DFT results

According to LDA, layered hexagonal ZnO alloyed with Cd (25% of the cation sublattice), flat layers imposed (pinned to the wurtzite polymorph's (0001) surface mesh, biaxial in-plane strain of +1%, cation disorder from a single Zn<sub>36</sub>Cd<sub>12</sub>O<sub>48</sub> SQS) (remark: not checked against measurements) has an energy relative to the wurtzite film of 196.7 meV per formula unit.